HSE06 on r²SCAN geometries gives a Ga atom (neighbours O at 1.82, 1.85, 1.86 and 1.91 Å; nearest metal Ga at 2.76 Å; 1.93 Å from the defect) at an O vacancy (charge +2; the missing O was bonded to 1 In and 2 Ga; nearest metals Ga at 1.9 Å, Ga at 2.2 Å, In at 2.7 Å, Ga at 3.2 Å and Zn at 3.5 Å) in low-density amorphous structure of InGaZnO<sub>4</sub> at 5.24 grams per cubic centimetre (remark: such values missed their lab check; a learned potential made the glass) a ⁷¹Ga quadrupolar coupling constant C_Q of 29.7 MHz and a quadrupolar asymmetry parameter η<sub>Q</sub> of 0.20.